According to optB88-vdW on rev-vdW-DF2 geometries, an ordered monolayer of the sulfonic acid C8H18O3S (R-SO3H → RSO3* + H*, R = octyl, H* on a surface anion) on pristine MgO(100) (Γ = 4.55 molecules nm⁻², 2/cell) (remark: not checked against measurements) has a reaction energy per molecule relative to the uncoated surface and gas-phase molecules (negative = favorable) of -2.99 eV.

At the rev-vdW-DF2 level, an ordered monolayer of the carboxylic acid C12H24O3 (R-COOH → RCOO* + H*, R = 11-hydroxyundecyl, H* on a surface anion) on pristine GaN(10-10) (Γ = 2.43 molecules nm⁻², 2/cell) (remark: not checked against measurements) shows a reaction energy per molecule relative to the uncoated surface and gas-phase molecules (negative = favorable) of -4.22 eV and an areal reaction energy ΔE/A (uncoated surface and gas as reference, ΔE < 0 favorable) of -10.3 eV/nm².